Relaxed structures from a DFT study of interstitial V at the 90° Shockley partial in Si (Fd-3m)

They can include metastable forms and reference structures, such as a clean host or a free molecule. Learned potentials proposed many of the starting structures, and made any amorphous part.

The defect in the dipole's cell (Si576V, charge -1, net moment 4 μB), relaxed in r2SCAN:
577
Lattice="18.8602 -18.9094 0.0129 21.0645 18.9094 -0.0214 0 0 15.3992" pbc="T T T"
Si 19.64 -16.15 0.018
Si 21.829 -15.348 0.019
Si 15.066 -12.999 0.013
Si 21.737 -12.991 0.014
Si 17.287 -12.206 0.016
Si 23.922 -12.16 0.013
Si 10.555 -9.851 0.017
Si 17.254 -9.843 0.013
Si 23.895 -9.819 0.009
Si 19.479 -9.06 0.012
Si 19.506 -6.703 0.013
Si 26.121 -6.697 0.002
Si 8.264 -5.879 0.01
Si 15.068 -5.896 0.006
Si 21.73 -5.914 0.01
Si 28.334 -5.933 0.023
Si 21.826 -3.562 0.012
Si 28.376 -3.589 0.031
Si 15.17 -3.533 0.006
Si 3.681 -2.756 0.02
Si 17.439 -2.759 0.007
Si 24.056 -2.781 0.004
Si 17.746 -0.412 0.015
Si 1.083 0.397 0.029
Si 19.98 0.397 -0.001
Si 20.275 2.744 0.009
Si 34.011 2.704 0.009
Si 7.344 2.792 0.002
Si 13.753 2.892 0.018
Si 22.521 3.545 0.009
Si 36.22 3.547 0
Si 15.964 3.6 0.009
Si 16.024 5.936 0.01
Si 22.63 5.902 0.005
Si 29.367 5.887 0.015
Si 18.235 6.707 0.004
Si 24.871 6.683 0.008
Si 31.619 6.66 -0.003
Si 24.9 9.049 0.004
Si 11.643 9.064 -0.009
Si 18.253 9.053 0.005
Si 13.851 9.823 0.025
Si 20.461 9.848 -0.001
Si 27.134 9.835 0.013
Si 20.424 12.203 -0.004
Si 27.108 12.21 0.001
Si 16.021 12.935 -0.009
Si 22.633 12.995 -0.005
Si 22.538 15.354 -0.007
Si 18.103 16.131 -0.01
Si 3.35 -0.397 0.08
Si 7.634 0.43 0.072
Si 29.332 3.524 0.062
Si 13.825 12.156 0.055
Si 30.593 -2.879 0.152
Si 13.357 0.609 0.264
Si 31.131 -0.649 0.656
Si 11.143 0.616 1.256
Si 33.333 -0.597 1.665
Si 11.724 -3.424 1.807
Si 10.585 2.868 1.761
Si 16.32 -16.147 1.94
Si 18.522 -15.346 1.943
Si 18.419 -12.99 1.938
Si 25.025 -12.958 1.924
Si 13.895 -12.253 1.937
Si 20.627 -12.2 1.937
Si 13.892 -9.861 1.929
Si 20.592 -9.845 1.934
Si 27.185 -9.817 1.908
Si 16.129 -9.064 1.94
Si 29.404 -9.094 1.928
Si 9.435 -9.033 1.944
Si 22.8 -9.044 1.936
Si 29.396 -6.773 1.935
Si 16.162 -6.69 1.942
Si 22.824 -6.695 1.934
Si 9.439 -6.632 1.93
Si 18.406 -5.912 1.939
Si 25.04 -5.911 1.927
Si 11.688 -5.822 1.869
Si 18.511 -3.551 1.942
Si 25.125 -3.561 1.93
Si 4.837 -3.532 1.949
Si 33.741 -2.891 1.926
Si 20.756 -2.757 1.934
Si 27.339 -2.781 1.946
Si 14.059 -2.702 1.91
Si 21.035 -0.408 1.922
Si 27.593 -0.426 1.886
Si 23.293 0.396 1.884
Si 37.713 0.403 1.916
Si 23.63 2.737 1.921
Si 4.077 2.762 1.934
Si 16.98 2.751 1.938
Si 32.736 3.393 1.92
Si 19.206 3.543 1.935
Si 25.917 3.5 1.928
Si 6.229 3.609 1.906
Si 12.72 3.728 1.923
Si 32.721 5.807 1.919
Si 19.308 5.898 1.93
Si 25.998 5.876 1.923
Si 12.74 6.036 1.932
Si 14.957 6.735 1.935
Si 21.531 6.697 1.928
Si 8.344 6.769 1.863
Si 28.273 9.041 1.939
Si 14.957 9.063 1.945
Si 21.562 9.057 1.927
Si 17.157 9.843 1.931
Si 23.786 9.848 1.926
Si 17.119 12.186 1.929
Si 23.759 12.213 1.923
Si 19.311 12.986 1.923
Si 25.982 13.012 1.926
Si 19.212 15.337 1.915
Si 21.397 16.143 1.916
Si 21.084 18.502 1.927
Si 31.592 -6.015 2.021
Si 7.061 -2.704 1.957
Si 14.539 -0.376 2.01
Si 4.481 0.415 2.001
Si 16.755 0.398 1.963
Si 30.4 2.638 2.012
Si 28.25 6.645 1.964
Si 31.57 -3.691 2.09
Si 6.795 -0.337 2.108
Si 29.833 0.324 2.36
Si 11.243 -0.342 3.465
Si 34.253 0.34 3.68
Si 9.473 3.684 3.696
Si 26.086 -9.069 3.841
Si 12.775 -9.03 3.846
Si 12.793 -6.632 3.825
Si 10.664 -2.647 3.755
Si 24.296 -0.409 3.826
Si 36.566 -0.418 3.782
Si 1.104 0.405 3.848
Si 26.513 0.38 3.784
Si 33.982 2.705 3.825
Si 13.695 2.781 3.829
Si 22.531 3.54 3.845
Si 36.207 3.531 3.835
Si 22.638 5.903 3.848
Si 9.453 6.009 3.765
Si 24.881 6.688 3.844
Si 24.915 9.063 3.846
Si 20.416 12.193 3.848
Si 27.15 12.257 3.847
Si 22.623 12.986 3.846
Si 22.521 15.342 3.84
Si 18.105 16.144 3.837
Si 19.646 -16.146 3.869
Si 21.832 -15.342 3.871
Si 15.061 -13.012 3.857
Si 21.733 -12.992 3.863
Si 17.285 -12.216 3.861
Si 23.925 -12.194 3.859
Si 10.549 -9.868 3.862
Si 17.258 -9.852 3.859
Si 23.886 -9.851 3.857
Si 19.482 -9.063 3.859
Si 19.513 -6.705 3.858
Si 26.084 -6.741 3.852
Si 28.298 -6.033 3.853
Si 15.051 -5.872 3.865
Si 21.736 -5.907 3.857
Si 8.326 -5.8 3.864
Si 28.312 -3.724 3.861
Si 21.838 -3.553 3.853
Si 34.812 -3.609 3.877
Si 15.127 -3.497 3.871
Si 8.315 -3.386 3.855
Si 3.657 -2.764 3.864
Si 24.062 -2.76 3.85
Si 17.417 -2.747 3.869
Si 3.337 -0.404 3.871
Si 17.726 -0.399 3.926
Si 13.441 0.424 3.902
Si 19.991 0.394 3.878
Si 20.283 2.744 3.856
Si 26.993 2.703 3.879
Si 7.299 2.894 3.858
Si 15.914 3.549 3.858
Si 29.364 5.82 3.906
Si 16.002 5.901 3.859
Si 31.609 6.639 3.852
Si 18.218 6.684 3.853
Si 11.646 6.773 3.853
Si 18.243 9.034 3.851
Si 11.638 9.093 3.86
Si 13.859 9.812 3.878
Si 20.451 9.837 3.851
Si 27.153 9.867 3.855
Si 13.841 12.135 3.909
Si 16.018 12.956 3.86
Si 30.452 -2.874 4.021
Si 29.322 3.415 3.962
Si 7.708 0.604 4.124
Si 29.878 -0.635 4.559
Si 9.913 0.608 5.125
Si 27.672 -0.613 5.545
Si 10.452 2.853 5.629
Si 11.714 -3.435 5.74
Si 33.413 -0.432 5.71
Si 37.693 0.394 5.705
Si 8.358 6.75 5.716
Si 21.1 18.509 5.743
Si 16.297 -16.156 5.786
Si 18.505 -15.358 5.792
Si 18.41 -12.999 5.79
Si 25.023 -12.943 5.797
Si 13.936 -12.209 5.782
Si 20.619 -12.209 5.789
Si 20.582 -9.854 5.787
Si 13.911 -9.833 5.77
Si 27.192 -9.827 5.762
Si 16.145 -9.051 5.782
Si 22.79 -9.06 5.782
Si 29.398 -9.062 5.794
Si 9.431 -9.045 5.788
Si 16.176 -6.685 5.779
Si 22.808 -6.714 5.784
Si 29.39 -6.738 5.802
Si 9.437 -6.645 5.785
Si 31.598 -6.005 5.84
Si 18.418 -5.909 5.782
Si 25.018 -5.943 5.778
Si 11.682 -5.832 5.763
Si 18.528 -3.552 5.781
Si 25.074 -3.608 5.782
Si 4.821 -3.548 5.78
Si 27.282 -2.897 5.772
Si 20.774 -2.753 5.781
Si 33.698 -2.796 5.781
Si 7.031 -2.706 5.771
Si 14.02 -2.697 5.82
Si 21.067 -0.405 5.792
Si 4.321 0.409 5.823
Si 16.597 0.404 5.85
Si 23.302 0.405 5.773
Si 16.967 2.745 5.786
Si 4.08 2.773 5.784
Si 23.608 2.752 5.78
Si 19.201 3.536 5.778
Si 25.877 3.532 5.781
Si 32.852 3.506 5.782
Si 6.238 3.631 5.801
Si 12.666 3.583 5.756
Si 12.708 5.929 5.764
Si 19.306 5.895 5.777
Si 25.979 5.897 5.778
Si 32.781 5.88 5.773
Si 14.923 6.689 5.784
Si 21.532 6.688 5.774
Si 28.234 6.666 5.8
Si 14.941 9.028 5.797
Si 21.561 9.048 5.773
Si 28.262 9.051 5.783
Si 17.148 9.814 5.776
Si 23.786 9.837 5.772
Si 17.121 12.156 5.77
Si 23.754 12.202 5.768
Si 19.307 12.986 5.77
Si 25.974 12.998 5.77
Si 19.215 15.343 5.764
Si 21.403 16.147 5.766
Si 31.571 -3.682 5.891
Si 6.53 -0.372 5.884
Si 14.275 -0.337 5.949
Si 30.629 2.677 5.877
Si 31.231 0.37 6.162
Si 9.819 -0.371 7.311
Si 10.413 -2.68 7.597
Si 24.441 -0.408 7.646
Si 26.755 0.339 7.555
Si 34.51 0.369 7.604
Si 9.47 3.677 7.588
Si 9.444 6 7.643
Si 19.638 -16.15 7.719
Si 21.828 -15.348 7.72
Si 15.068 -12.998 7.714
Si 21.737 -12.991 7.714
Si 17.289 -12.204 7.717
Si 23.922 -12.16 7.713
Si 10.549 -9.864 7.715
Si 17.258 -9.839 7.713
Si 23.895 -9.819 7.71
Si 12.783 -9.052 7.697
Si 19.483 -9.054 7.712
Si 26.103 -9.036 7.687
Si 12.814 -6.668 7.675
Si 19.513 -6.694 7.713
Si 26.12 -6.696 7.703
Si 8.263 -5.881 7.709
Si 15.068 -5.898 7.706
Si 21.739 -5.902 7.71
Si 28.333 -5.928 7.725
Si 28.373 -3.583 7.733
Si 34.807 -3.636 7.68
Si 8.189 -3.507 7.699
Si 15.17 -3.533 7.707
Si 21.843 -3.544 7.712
Si 3.68 -2.755 7.719
Si 17.442 -2.758 7.708
Si 24.076 -2.75 7.705
Si 17.75 -0.411 7.717
Si 36.72 -0.412 7.662
Si 1.08 0.397 7.73
Si 19.988 0.396 7.7
Si 20.272 2.745 7.707
Si 27.022 2.699 7.668
Si 34.01 2.705 7.712
Si 7.343 2.793 7.702
Si 13.753 2.892 7.718
Si 29.329 3.438 7.736
Si 22.519 3.544 7.706
Si 36.22 3.546 7.703
Si 15.965 3.6 7.709
Si 29.362 5.834 7.714
Si 16.024 5.935 7.71
Si 22.627 5.902 7.704
Si 31.608 6.645 7.697
Si 11.649 6.742 7.684
Si 18.235 6.706 7.703
Si 24.868 6.683 7.705
Si 24.898 9.049 7.702
Si 11.642 9.066 7.692
Si 18.253 9.053 7.704
Si 13.852 9.818 7.722
Si 20.461 9.847 7.698
Si 27.132 9.833 7.71
Si 13.828 12.149 7.75
Si 20.424 12.203 7.695
Si 27.107 12.208 7.699
Si 16.02 12.938 7.686
Si 22.633 12.996 7.695
Si 22.537 15.355 7.692
Si 18.103 16.132 7.686
Si 30.59 -2.858 7.85
Si 3.348 -0.396 7.781
Si 7.634 0.43 7.772
Si 13.356 0.61 7.964
Si 31.135 -0.613 8.337
Si 11.142 0.617 8.956
Si 33.33 -0.612 9.362
Si 11.723 -3.425 9.506
Si 10.585 2.868 9.46
Si 16.317 -16.149 9.643
Si 18.519 -15.347 9.645
Si 18.419 -12.99 9.639
Si 25.025 -12.958 9.624
Si 13.893 -12.255 9.637
Si 20.627 -12.199 9.638
Si 13.891 -9.863 9.63
Si 20.593 -9.843 9.634
Si 27.185 -9.817 9.609
Si 16.129 -9.064 9.64
Si 29.402 -9.09 9.629
Si 9.432 -9.039 9.642
Si 22.802 -9.041 9.636
Si 29.393 -6.768 9.638
Si 16.164 -6.689 9.642
Si 22.828 -6.69 9.634
Si 9.437 -6.636 9.63
Si 18.409 -5.909 9.639
Si 25.043 -5.905 9.628
Si 11.687 -5.824 9.569
Si 25.131 -3.552 9.631
Si 4.836 -3.532 9.648
Si 18.517 -3.546 9.644
Si 33.747 -2.901 9.623
Si 20.766 -2.751 9.636
Si 14.058 -2.703 9.61
Si 21.056 -0.401 9.622
Si 27.597 -0.419 9.598
Si 23.327 0.394 9.578
Si 37.704 0.4 9.615
Si 23.626 2.742 9.621
Si 4.077 2.762 9.634
Si 16.98 2.751 9.639
Si 32.727 3.386 9.629
Si 19.206 3.543 9.636
Si 25.912 3.499 9.615
Si 6.229 3.609 9.606
Si 12.72 3.729 9.623
Si 32.719 5.801 9.619
Si 19.307 5.898 9.63
Si 25.991 5.873 9.62
Si 12.74 6.037 9.631
Si 14.957 6.735 9.635
Si 21.531 6.696 9.629
Si 8.343 6.77 9.563
Si 28.268 9.034 9.634
Si 14.957 9.062 9.644
Si 21.562 9.056 9.627
Si 17.157 9.843 9.628
Si 23.786 9.847 9.625
Si 17.119 12.186 9.625
Si 23.759 12.212 9.623
Si 19.31 12.986 9.621
Si 25.982 13.012 9.624
Si 19.21 15.337 9.612
Si 21.396 16.143 9.615
Si 21.078 18.501 9.626
Si 31.594 -6.026 9.711
Si 27.348 -2.777 9.661
Si 7.06 -2.704 9.656
Si 14.538 -0.376 9.71
Si 4.48 0.415 9.701
Si 16.756 0.398 9.663
Si 30.379 2.655 9.721
Si 28.249 6.638 9.652
Si 31.579 -3.706 9.77
Si 6.794 -0.337 9.807
Si 29.801 0.35 9.971
Si 11.242 -0.342 11.164
Si 34.242 0.328 11.381
Si 9.473 3.684 11.395
Si 26.087 -9.064 11.541
Si 12.774 -9.031 11.546
Si 12.793 -6.633 11.525
Si 10.663 -2.647 11.454
Si 24.314 -0.403 11.538
Si 36.56 -0.422 11.486
Si 1.102 0.404 11.546
Si 26.537 0.38 11.52
Si 33.97 2.694 11.532
Si 13.696 2.781 11.529
Si 36.197 3.526 11.537
Si 22.638 5.903 11.55
Si 9.453 6.009 11.465
Si 24.882 6.686 11.546
Si 24.916 9.062 11.546
Si 20.415 12.193 11.547
Si 27.149 12.257 11.545
Si 22.622 12.986 11.546
Si 22.519 15.342 11.54
Si 18.107 16.142 11.537
Si 19.647 -16.146 11.568
Si 21.833 -15.341 11.57
Si 15.058 -13.016 11.557
Si 21.734 -12.991 11.563
Si 17.283 -12.217 11.561
Si 23.926 -12.192 11.558
Si 10.549 -9.869 11.562
Si 17.258 -9.853 11.559
Si 23.888 -9.848 11.557
Si 19.482 -9.062 11.559
Si 19.516 -6.703 11.559
Si 26.088 -6.735 11.553
Si 28.3 -6.021 11.56
Si 15.051 -5.873 11.564
Si 21.739 -5.903 11.558
Si 8.325 -5.801 11.563
Si 28.323 -3.709 11.573
Si 34.817 -3.619 11.574
Si 15.127 -3.497 11.571
Si 21.845 -3.55 11.557
Si 8.315 -3.386 11.554
Si 3.656 -2.765 11.564
Si 24.071 -2.754 11.555
Si 17.417 -2.746 11.568
Si 3.335 -0.405 11.57
Si 17.728 -0.399 11.624
Si 13.44 0.424 11.602
Si 19.995 0.394 11.576
Si 20.285 2.744 11.559
Si 26.983 2.71 11.573
Si 7.299 2.894 11.557
Si 15.914 3.55 11.559
Si 22.533 3.54 11.551
Si 29.357 5.834 11.604
Si 16.002 5.902 11.559
Si 31.606 6.638 11.551
Si 18.218 6.685 11.553
Si 11.646 6.773 11.552
Si 18.243 9.035 11.55
Si 11.638 9.093 11.559
Si 13.859 9.812 11.577
Si 20.451 9.837 11.552
Si 27.153 9.867 11.551
Si 13.84 12.134 11.606
Si 16.02 12.949 11.559
Si 30.475 -2.886 11.695
Si 29.304 3.439 11.663
Si 7.708 0.604 11.824
Si 29.946 -0.628 12.143
Si 9.913 0.608 12.824
Si 27.775 -0.542 13.278
Si 10.452 2.852 13.328
Si 11.715 -3.433 13.439
Si 33.442 -0.449 13.433
Si 37.693 0.393 13.404
Si 8.358 6.75 13.415
Si 21.1 18.509 13.443
Si 16.297 -16.157 13.484
Si 18.506 -15.358 13.491
Si 18.411 -12.998 13.489
Si 25.024 -12.943 13.497
Si 13.928 -12.218 13.481
Si 20.621 -12.206 13.488
Si 20.586 -9.85 13.487
Si 13.906 -9.84 13.47
Si 27.193 -9.826 13.46
Si 16.141 -9.056 13.481
Si 22.795 -9.053 13.481
Si 29.399 -9.062 13.494
Si 9.434 -9.04 13.488
Si 16.173 -6.689 13.479
Si 22.817 -6.704 13.484
Si 29.393 -6.739 13.501
Si 9.438 -6.642 13.485
Si 31.6 -6.003 13.538
Si 18.415 -5.913 13.482
Si 25.031 -5.924 13.478
Si 11.683 -5.83 13.463
Si 18.524 -3.556 13.481
Si 25.104 -3.582 13.482
Si 4.821 -3.549 13.479
Si 20.768 -2.757 13.481
Si 27.315 -2.836 13.484
Si 33.71 -2.811 13.484
Si 7.031 -2.707 13.47
Si 14.02 -2.696 13.52
Si 21.059 -0.41 13.493
Si 4.321 0.409 13.521
Si 16.597 0.405 13.548
Si 23.289 0.406 13.468
Si 16.968 2.745 13.486
Si 4.081 2.773 13.483
Si 23.612 2.75 13.487
Si 19.202 3.537 13.48
Si 25.88 3.531 13.481
Si 32.825 3.483 13.49
Si 6.238 3.631 13.501
Si 12.667 3.582 13.455
Si 12.708 5.928 13.463
Si 19.306 5.896 13.478
Si 25.981 5.898 13.482
Si 32.769 5.867 13.473
Si 14.923 6.692 13.485
Si 21.533 6.688 13.475
Si 28.227 6.682 13.494
Si 14.94 9.031 13.499
Si 21.562 9.048 13.474
Si 28.263 9.063 13.483
Si 17.148 9.813 13.477
Si 23.787 9.836 13.473
Si 17.121 12.155 13.472
Si 23.754 12.201 13.468
Si 19.306 12.985 13.471
Si 25.975 12.997 13.469
Si 19.215 15.342 13.465
Si 21.403 16.146 13.466
Si 31.577 -3.68 13.584
Si 6.53 -0.372 13.583
Si 14.275 -0.336 13.648
Si 30.578 2.668 13.571
Si 31.246 0.347 13.79
Si 9.819 -0.371 15.011
Si 10.414 -2.679 15.297
Si 26.616 0.352 15.285
Si 34.522 0.375 15.315
V 29.138 0.937 15.272
Si 9.47 3.676 15.288
Si 9.444 5.999 15.342
Si 12.787 -9.046 15.397
Si 26.103 -9.037 15.386
Si 12.816 -6.664 15.375
Si 34.808 -3.64 15.388
Si 8.19 -3.506 15.398
Si 24.369 -0.443 15.355
Si 36.728 -0.414 15.367
Si 27.011 2.712 15.381
Si 11.65 6.741 15.383
